{"compound": "bare Ru(0001)", "system": "reaction Hf(NMe2)4 → C8H23HfN4* + H* (by C-H scission; Hf(NMe2)4 = tetrakis(dimethylamido)hafnium) at a full inhibitor layer of p-toluidine (bound by toluidine → C7H8N* + ½ H2; 1.9 per nm²), 1.57 nm² cell, gas at 10 Pa", "method": "transition-state theory on optB88-vdW//r2SCAN+rVV10", "remark": "not checked against measurements; an unconfirmed saddle; assumes that the H is carried off; with estimated vibrations", "log₁₀ of the net reaction rate per surface site (s⁻¹) at 150 °C, side reactions ignored": -12.4, "log₁₀ of the net reaction rate per surface site (s⁻¹) at 250 °C, side reactions ignored": -11.3, "log₁₀ of the net reaction rate per surface site (s⁻¹) at 350 °C, side reactions ignored": -10.6}